Computed values

Formula & Symmetry & Method & Remark & K$_{0}$ [GPa] \\
\hline
Na2Mg2PSb & P4mm & BLYP & - & 29 \\
GaAl$_{3}$As$_{2}$BiSb & Cm, no. 8 & PET-OMAD-S (machine-learned potential) & - & 54 \\
AuCu$_{4}$ & I4/m, no. 87 & PET-OMAD-S (machine-learned potential) & - & 159 \\
HfZrTiN$_{2}$ & R3m, no. 160 & PET-OMAD-S (machine-learned potential) & - & 193 \\
Cd2GeSiBi4 & I-4 & PBEsol & - & 41 \\
La$_{4}$Se$_{5}$S & P-1, no. 2 & PET-MAD-S 1.6 (machine-learned potential) & - & 38 \\
ZnHg$_{2}$S$_{3}$ & Cc, no. 9 & PBEsol & - & 66 \\
BaSrS$_{2}$O$_{8}$ & R-3, no. 148 & HISS+SOC & - & 47 \\
Er2SbSe & R-3m & PET-OMat-S (machine-learned potential) & - & 66 \\
MgSc$_{3}$Mn$_{2}$ & P4/mmm, no. 123 & HSE06 & doubtful: it relaxed to a cell whose proportions differ from the given one's by over 8% & 58 \\
Hf2TiS3Se2Te & Cm & rVV10 & - & 34 \\
LaNi$_{3}$Cu$_{2}$ & Cmmm, no. 65 & PBEsol & - & 138 \\
Na$_{2}$BaSnO$_{4}$ & I-42m, no. 121 & MACE-MPA-0+D3(BJ) (machine-learned potential) & - & 61 \\
SnGeSTe & Cm, no. 8 & SevenNet-0 (machine-learned potential) & doubtful: it relaxed to a cell whose proportions differ from the given one's by over 8% & 24 \\
PbCdSn2S4 & C2/m & PBEsol & - & 58 \\
Al4AsSb3 & Amm2 & PET-MAD-S 1.6 (machine-learned potential) & - & 54 \\
BaCa2Zn2 & Cmmm & r2SCAN & - & 22 \\
ZrGa2In & P4/mmm & PBEsol & - & 97 \\
MgNbZnNi & F-43m, no. 216 & PBEsol & - & 135 \\
Na₂ThBr₃Cl₃ & P31m & rVV10 & - & 14 \\
Sc$_{2}$In$_{3}$AlN$_{6}$ & C2/m, no. 12 & PBEsol & - & 197 \\
Cd$_{3}$Zn$_{4}$O$_{7}$ & R3m, no. 160 & PBEsol & - & 121 \\
Ge$_{2}$In$_{2}$S$_{5}$ & P-3m1, no. 164 & rVV10 & - & 40 \\
Sc$_{3}$GaAlN$_{5}$ & I4mm, no. 107 & PBEsol & - & 215 \\